DFT results

Crystal, Symmetry, System, Theory, Remark, Result
magnesium cadmium zinc sulfide (MgCd2Zn3S6), "P3m1, No. 156", -, r²SCAN, -, computed E_gap 2.06 eV
AlIn3N2PAs, P1, "-3% uniaxial strain along [001], other dimensions held", r2SCAN+D3(BJ)-ATM, -, E(ε) − E(0) 9.638 meV atom⁻¹; uniaxial stress σ (positive in tension) -5.537 GPa
Ga3In2NAs4, "R3m, No. 160", +3% biaxial strain in the (0001) plane, PBEsol, without LO-TO splitting, highest-frequency Γ mode without LO–TO splitting 564 cm^-1
SrPtCuZn, R3m, "+2.4% uniaxial strain along [1-100], other dimensions held", PBEsol, -, density of states N(E) averaged over approximately EF ± 0.2 eV 0.399 states/eV per atom; average vF 6.189 10⁵ m/s; E(ε) − E(0) 5.225 meV atom⁻¹; uniaxial stress σ (positive in tension) 3.198 GPa